First-principles data

[r2SCAN+rVV10 with HSE06 band edges] 2H-MoS2 in P63/mmc, Pd on Mo's site: charge-state transition level (+/0) referenced to the VBM = 0.11 eV, donor ionization energy (+/0) = 1.36 eV, acceptor ionization energy (0/-) = 0.68 eV, charge-state transition level (0/-) under the CBM = 0.80 eV, charge-state transition level (-/2-) referenced to the VBM = 1.31 eV, charge-state transition level (-/2-) under the CBM = 0.16 eV
[r2SCAN+rVV10 with HSE06 band edges] ordered Hg0.75Cd0.25S in Pmn21, #31, sulfur on the cadmium site (remark: further charges may be stable): unpaired electron number in the q = +2 state = 0.00, unpaired electron number in the q = +1 state = 1, unpaired electron number in the q = 0 state = 0.00
[r2SCAN+rVV10 with HSE06 band edges] BiAl2Se4 in P4/nnc, #126, iodine-for-selenium substitution, under the most favorable growth conditions for the defect: defect formation energy at the valence band maximum (q = +1) = -0.50 eV, defect formation energy at the valence band maximum (q = 0) = 1.75 eV, defect formation energy at the valence band maximum (q = -1) = 4.13 eV
[HSE06] Cs2PSe5 (1 0 0) in P-1, #2, top layer Se, then Cs, from the bulk band edges: electron affinity = 3.0 eV
[r2SCAN] FeCo2B in Pnma, #62, neutral iron-site vacancy, Fe-rich regime: E_form = 1.8 eV
[DD-RSH-CAM] 6H-perovskite Ba3MgSb2O9, nitrogen-for-oxygen substitution, Wyckoff site 6h, x = 0.52, y = 0.04, z = 0.25: charge-state transition level (+/0) referenced to the VBM = 1.93 eV, donor ionization energy (+/0) = 4.52 eV, acceptor ionization energy (0/-) = 3.37 eV, charge-state transition level (0/-) under the CBM = 3.08 eV
[r2SCAN+rVV10] MoxW1−xS2 (x = 0.744) in R3m, #160, randomly mixed alloy: atomic volume = 18 Å^3/atom
[r2SCAN] SrMg2N2 in P-3m1, (10-10) surface, ending in half a plane of Sr over MgN: surface energy = 1.2 J m-2
[HSE06] Bi2WO6 (2 0 -1) in C2/m, #12, top layer 2 O, then O, from the bulk band edges: electron affinity = 4.1 eV
[r2SCAN with HSE06 band edges] stannite-type CuZn2InS4, zinc on the indium site (remark: further charges may be stable): zero-phonon transition energy for electron capture by the q = 0 defect = 1.66 eV, lattice relaxation energy for electron capture by the 0 charge state = 0.11 eV, free-to-bound emission peak (radiative electron capture, initial q = 0) = 1.55 eV, emission linewidth at room temperature for electron capture by the 0 charge state = 0.18 eV
[HSE06] bixbyite In2O3 in Ia-3, interstitial Li: charge-state transition level (+/0) referenced to the VBM = 2.57 eV, donor ionization energy (+/0) = 0.03 eV
[r2SCAN] Ba4Al3Ge5 (0001) in P-6m2, #187, top layer Ba, then 2 Ge: WF = 3.0 eV
[r2SCAN] YRh3B2 (0001) in P6/mmm, #191, top layer YB2, then 3 Rh: WF = 2.6 eV
[HSE06] Mg2(BO3)F (2 1 0) in Pnma, #62, top layer O2F, then O, from the bulk band edges: electron affinity = 0.8 eV
[r2SCAN with HSE06 band edges] BaWO4-II, oxygen-site vacancy, lattice site 4e (0.22, 0.73, 0.55), growth environment where the defect forms most readily (remark: further charges may be stable): midgap formation energy = -0.31 eV
[r2SCAN] CsLaP4O12 (1 0 0) in P21, #4, top layer O, then a half-occupied layer of O and PO, from the bulk band edges: electron affinity = 2.3 eV